Pd3Sn2S2 [I213], Te_S defect, on 1 of 8 sublattice sites
functional: HSE06
substitutional energy: 0.3 eV

Rb2TcCl2I4 [C2/m], (1 1 0) face, 6.1 Å slab
functional: PBEsol
density of states N(E) averaged over approximately EF ± 0.2 eV: 1.511 states/eV per atom

Sc5GeS5 [C2/m]
functional: r2SCAN
density of states N(E) averaged over approximately EF ± 0.4 eV: 0.219 states/eV per atom

CeRuAsO [P4/nmm]
functional: r²SCAN+SOC
density of states N(E) averaged over approximately EF ± 0.2 eV: 0.718 states/eV per atom
maximum local spin moment: 0.662 μB
highest atom-resolved orbital moment mL in absolute value: 0.231 μB

Ti2Ni3Cu [P-3m1], neutral Cu vacancy, 36-atom cell, from the pure elements
functional: LDA
remark: doubtful: it includes the strain energy of another functional's geometry
ΔEf: 2.0 eV

Cs2PdH4 [P42/mnm], (100) surface, 15.3 Å film
functional: HSE06
electron affinity: 0.9 eV

ZrTi3N2 [Amm2], (010) surface, 3.5 Å film
functional: MS1
electron work function: 3.7 eV

Zr4NbC4 [I4/m], Hf substituting for Zr, 1 in 16
functional: N12
remark: doubtful: it includes the strain energy of another functional's geometry
substitutional energy: -0.2 eV

La4Zn4SiGe3 [C2]
functional: r2SCAN
bulk modulus: 75 GPa

Cu2CdGeSe2Te2 [C2], Pb_Ge defect, on 1 of 4 sublattice sites
functional: r2SCAN
substitutional energy: 0.2 eV

Na4InBr5 [I4/m], (1 1 0) face, 13.5 Å slab
functional: N12
E_vac − E_VBM: 4.4 eV

Sc4FeAl3 [P4/mmm], (1 1 0) face, 9.1 Å slab
functional: SCAN+rVV10
density of states N(E) averaged over approximately EF ± 0.2 eV: 0.559 states/eV per atom
spin polarisation near the Fermi level: 2.24 %
maximum local spin moment: 2.410 μB

Al2ZrO5 [Cmcm]
functional: optB86b-vdW
hole effective mass (harmonic mean over directions): 1.158 m_e

Ta6W5Al [Immm], (0 0 1) face, 6.8 Å slab
functional: r2SCAN
density of states N(E) averaged over approximately EF ± 0.2 eV: 0.855 states/eV per atom

HfTaS2TeSe, sheet
functional: optB86b-vdW
electron work function: 5.0 eV

Zr2Pd3Te10 [P-1], neutral Te vacancy (site 1 of 5), 30-atom cell, from the pure elements
functional: MACE-MPA-0 (machine-learned potential)
remark: doubtful: it includes the strain energy of another functional's geometry
ΔEf: 1.3 eV

SnGeSeTe [Pm], neutral Se-on-Te antisite, 32-atom cell, from the pure elements
functional: MACE-MPA-0 (machine-learned potential)
ΔEf: -0.2 eV

Zr4InC2S [P-6m2]
functional: WC
density of states N(E) averaged over approximately EF ± 0.2 eV: 0.246 states/eV per atom

BaIr4Ge6 [I-42m]
functional: SevenNet-0 (machine-learned potential)
mean atomic volume: 19 Å3/atom

TaNb7AsP7 [P2], neutral Ta_Nb defect (site 1 of 5), supercell of 32 atoms
functional: PBEsol
density of states N(E) averaged over approximately EF ± 0.4 eV: 0.243 states/eV per atom

RuIr [P-6m2], (11-20) face, 6.8 Å slab
functional: r²SCAN+SOC
remark: doubtful: it includes the strain energy of another functional's geometry
γ_surf: 3.4 J/m^2

V3Ru2 [P4/mmm], (110) surface, 6.3 Å film
functional: HSE06
remark: doubtful: it includes the strain energy of another functional's geometry
γ_surf: 2.9 J/m^2

ThIrBi, (110) film, about 7 Å thick, with La for the outermost Th
functional: HSEsol
remark: doubtful: this k-mesh is coarse for a metal
electron work function: 3.4 eV

Ti5Ni4Pd2Al [Imm2]
functional: LDA
magnetization M: 0.0 μ_B/atom

NbW4 [C2/m]
functional: SCAN+rVV10
density of states N(E) averaged over approximately EF ± 0.2 eV: 0.383 states/eV per atom

V2Se3 [P-1], (100) surface, 12.3 Å film
functional: HSEsol
remark: not the ground state
maximum local spin moment: 2.103 μB

CsInBr3 [P-1]
functional: LDA
mean atomic volume: 39 Å3/atom

Ga2AlAsSb2 [P2], Sn substituting for Sb (site 3 of 3), 1 in 8
functional: mBEEF
remark: doubtful: it includes the strain energy of another functional's geometry
substitutional energy: 0.9 eV

Au3Ga2Al [Pmmn], (0 0 1) face, 15.7 Å slab
functional: r2SCAN
average nearest-neighbor distance: 2.574 Å
film thickness (nucleus to nucleus): 13.77 Å
min. internuclear distance: 2.468 Å

YLuSb2O8 [C2]
functional: r2SCAN
bulk modulus: 162 GPa

Bi2Se2ClI [P3m1], Ti_Bi defect (6-fold site), on 1 of 8 sublattice sites
functional: LDA
total spin moment ms of the cell: 1.001 μB
maximum local spin moment: 0.822 μB

TiTaW2 [F-43m], (1 1 0) face, 6.7 Å slab
functional: r2SCAN
density of states N(E) averaged over approximately EF ± 0.2 eV: 1.216 states/eV per atom